DFT results

[PET-OMat-S (machine-learned potential)] Mn6In2N (space group P4/mmm): B0 = 46 GPa
[r2SCAN] TiRhCoTl (space group I-4m2), constrained to the TiRhCoCd lattice: B0 = 223 GPa
[PET-OMat-S (machine-learned potential)] Gd2Ni8SnGe (space group Immm): B0 = 131 GPa
[MACE-MPA-0 (machine-learned potential)] TiAg2Al5 (space group I4/mmm): B0 = 91 GPa
[MACE-MPA-0 (machine-learned potential)] Co2Al2Si (space group P-3m1): B0 = 183 GPa
[r2SCAN] Ti2Rh2CoCuAl2 (space group P-4m2): B0 = 183 GPa
[PET-OMAD-S (machine-learned potential)] Au2Ag6Sb (space group Immm): B0 = 111 GPa
[MACE-MPA-0 (machine-learned potential)] VGa2 (space group Fddd): B0 = 71 GPa
[PET-MAD-S 1.6 (machine-learned potential)] Sc2AuAl (space group P4/mmm): B0 = 87 GPa
[PET-OMAD-S (machine-learned potential)] BaCaCdSb2 (space group Cmc21): B0 = 35 GPa
[r2SCAN] PbTe (space group P6_3/mmc), starting prototype: NiAs: B0 = 41 GPa [experiment: PbTe (Fm-3m): bulk modulus = 39.8 GPa]
[PET-OMat-S (machine-learned potential)] MgHg7S4Se4 (space group P3m1): B0 = 44 GPa